First-principles data

Compound	Case	Theory	Remark	Barrier height from the adsorbed reactant to the transition state [eV]	Reverse reaction barrier with respect to separately adsorbed products [eV]
the reaction HCOOH* → CHOH* + O* on Ir(111) precovered with 1.2 (EtCp) per nm²	1.61 nm² cell	rev-vdW-DF2	this method missed its lab check on clean surfaces' barriers	0.74	0.54